DFT results

Compound, Space group, Theory, Calculated energy difference ΔEg between the smallest direct and fundamental band gaps in TASK [eV]
Mg2ZnO3, P-3m1, TASK, 0.08
BaNb2O6, Amm2, TASK, 0.37
AlGeF5, P212121, TASK, 0.00
Zn2NF, Pna21, TASK, 0.00